Simulation summary

tin copper oxide (SnCuO2) in P4mm by PBE+D3(BJ) → ΔHf -0.82 eV per atom
KAsO2 in R-3m by DFT-PBE → ΔHf -1.05 eV per atom